Computed values

Crystal & Space group & System & Theory & Remark & Work function [eV] \\
\hline
MgScCu2 (110) & Fm-3m, cubic & 4.5 Å thick & DFT (PBEsol) & - & 3.63 \\
Fe5Pt4Pd (110) & P2/m, monoclinic & 4.6 Å thick & HSE12s & - & 4.84 \\
NbW (010) & Cmmm, orthorhombic & 9.1 Å thick & rMS-RPBEl & - & 4.50 \\
Ti3Co2Cu & - & thin (110)-oriented layer, about 8 Å thick, with iridium in place of the outermost cobalt & HSE06 hybrid DFT & doubtful & 4.32 \\
Nb2TiMoC4 (100) & I-4m2, tetragonal & 8.8 Å thick & r²SCAN+D3(BJ)-ATM & - & 3.71 \\
Pt4S2Se3Te3 & Cm, monoclinic & atomically thin sheet, number of layers: 2 & HSE06+D3(BJ) & doubtful: this k-mesh is coarse for a metal & 4.08 \\
Zr3Nb2N5 & C2/m & (100) surface, 13.8 Å film & DFT (PBEsol) & - & 4.48 \\
Ag2Al & P21/m & (010) surface, 6.0 Å film & DFT-LDA & - & 4.44 \\
gadolinium tritelluride & - & Se_Te (6-fold site) in a sheet, 1 in every 24 substituted & DFT (PBEsol) & doubtful & 4.77 \\
Co2Ga2Sn (0001) & P-3m1, trigonal & 4.9 Å thick & DFT (PBEsol) & - & 4.85 \\
La7Bi3N2 (010) & Cmmm, orthorhombic & 12.7 Å thick & HISS & - & 2.49 \\
NdRhSi3 (100) & I4mm, tetragonal & 4.2 Å thick & PBEsol+SOC & - & 4.27 \\
Sr3MgIn2 & - & thin (110)-oriented layer, ~9 Å thick & DFT (PBEsol) & - & 3.13 \\
VNbO4 (010) & Pbcn, orthorhombic & 5.7 Å thick & r2SCAN meta-GGA & - & 4.70 \\
Pd7CuP2 & I4/mmm & (100) surface, 3.9 Å film & r2SCAN meta-GGA & - & 4.68 \\
gallium antimonide & - & thin (100)-oriented layer, about 14 Å thick, with phosphorus in place of the outermost antimony & rSCAN & doubtful & 4.61 \\
Au2Al (010) & Cmc21, orthorhombic & 17.7 Å thick & r2SCAN meta-GGA & - & 4.75 \\
trinickel silicide (100) & I4/mmm, tetragonal & 3.5 Å thick & HSE03 & - & 4.66 \\
Zr2Ta2Rh (110) & I4/mmm, tetragonal & 4.7 Å thick & vdW-DF-C09 & - & 3.72 \\
Hf3Ru2Pd (101) & P4/mmm, tetragonal & 12.1 Å thick & BEEF-vdW & - & 3.91 \\
Ti2SbTe2 & R-3m, rhombohedral & atomically thin sheet, number of layers: 2 & mBEEF & - & 4.99 \\
IrCo5 (010) & Cm, monoclinic & 7.6 Å thick & vdW-DF-cx & - & 4.18 \\
CoPt2 (001) & I41/amd, tetragonal & 5.7 Å thick & r2SCAN meta-GGA & - & 5.14 \\
Hf5CN4 (001) & I4/mmm, tetragonal & 11.3 Å thick & r2SCAN meta-GGA & - & 1.92 \\
V2WMo2 (0001) & R-3m, rhombohedral & 8.9 Å thick & r²SCAN+SOC & - & 3.99 \\
In2AlSb3 & Pmmn & (010) surface, 11.7 Å film & HISS & - & 4.23 \\
ordered HfS1.6Se0.4 & - & neutral Va_Se in a sheet, simulation box of 30 atoms & HSE12s & doubtful & 4.78 \\
PtNiGe2 (010) & P21/m, monoclinic & 9.0 Å thick & HSE06 hybrid DFT & - & 4.86 \\
KZrTe2 (11-20) & R3m, rhombohedral & 8.1 Å thick & r2SCAN meta-GGA & - & 3.35 \\
HfCo6Zn5 (010) & Cmmm, orthorhombic & 18.2 Å thick & BEEF-vdW & - & 4.83 \\
NbGa (110) & I41/amd, tetragonal & 7.7 Å thick & HSE06 hybrid DFT & - & 4.62 \\
ruthenium monosulfide & P4/nmm, tetragonal & atomically thin sheet, number of layers: 4 & HSE06+D3(BJ) & - & 4.90 \\